Simulation summary

Crystal & Case & Method & Remark & E(2 OH) − E(intact molecule) [eV] \\
\hline
one excess H2O in molecular or dissociated (2 OH) form in a-InGaZnO$_{4}$ generated by melt quenching at 270 K/ps & at a site beside a void where it rests at charge 0 as two hydroxyls, with O bonded to Ga at 2.04 Å, In at 2.15 Å, In at 2.27 Å, and O bonded to Zn at 2.00 Å, In at 2.22 Å, In at 2.35 Å & HSE06 hybrid DFT & a learned potential made the glass; not checked against measurements, and a related check on crystals missed; one site in one model & -0.31 \\